{"formula": "LiMnBO₃ (lithium manganese borate)", "sg": "P-6, no. 174", "case": "neutral O vacancy defect (VO) (site 3 of 3), 36-atom simulation cell", "xc": "PBEsol+DMFT", "remark": "not the ground state", "largest lasting moment of a d shell in the paramagnet [μB]": 4.852, "largest instantaneous moment of a d shell [μB]": 4.867}
{"formula": "W2Mo2Co", "sg": "Cm", "case": "(010) surface, 7.8 Å film", "xc": "PBEsol+DMFT", "largest lasting moment of a d shell in the paramagnet [μB]": 0.876, "largest instantaneous moment of a d shell [μB]": 1.823, "mass enhancement of the quasiparticles": 1.659}